Computed values

Mo₄GaS₈ (space group F4̄3m, cubic), r2SCAN-optimized structure; G0W0 from r²SCAN; calculated band gap: 0.54 eV
AgLa₃O (space group Cmcm, orthorhombic); r²SCAN+rVV10; net magnetic moment: 0.00 μB per atom
CoCa₂Si (space group R3m, rhombohedral); r²SCAN + SOC; magnetic anisotropy constant: 0.035 MJ/m³; magnetic anisotropy energy: 0.022 meV per magnetic atom
SrAsO3 (space group P1); r²SCAN; rms displacement along one axis at 0 K (Sr): 0.044 Å; rms displacement along one axis at 0 K (As): 0.042 Å; rms displacement along one axis at 0 K (O): 0.067 Å
Ni3RuIr3 (space group P63/m); r²SCAN; field gradient Vzz (Ir): 1.89 ×10²¹ V/m²; field gradient's asymmetry (Ir): 0.87; quadrupole coupling size (Ir): 37.3 MHz; highest NQR line (Ir): 20.9 MHz
Cu₂IrZr₃ (space group Cmmm, orthorhombic); r²SCAN; field gradient Vzz (Ir): 11.5 ×10²¹ V/m²; field gradient's asymmetry (Ir): 0.53; quadrupole coupling size (Ir): 228 MHz; highest NQR line (Ir): 119 MHz
Mn₂YGe₂ (space group I4/mmm, tetragonal); r²SCAN + SOC; orbital moments (spins along c, Mn): 0.011 μB; orbital moments (spins along a, Mn): 0.014 μB
Bi2PdZrO6 (space group C2), Tm on Bi's site, in the growth that favours it most; r²SCAN with HSE06 band edges; formation energy with Fermi level in mid gap: 0.42 eV
TiHf₂Te₄ (space group C2/m, monoclinic); r²SCAN; Neel temperature: 127 K; Curie Weiss temperature: 84 K
AgMg2GaS4 (space group I-42m), Mn on Mg's site, in the growth that favours it most; r²SCAN with HSE06 band edges; formation energy with Fermi level in mid gap: 0.02 eV
AlAuNiZr (space group P6₃mc, hexagonal); r²SCAN; field gradient Vzz (Au): -2.35 ×10²¹ V/m²; field gradient's asymmetry (Au): 0.00; quadrupole coupling size (Au): 31.0 MHz; highest NQR line (Au): 15.5 MHz
Sn₈Ag₂Ir (space group P1̄, triclinic); r²SCAN; field gradient Vzz (Ir): -6.87 ×10²¹ V/m²; field gradient's asymmetry (Ir): 0.59; quadrupole coupling size (Ir): 136 MHz; highest NQR line (Ir): 71.5 MHz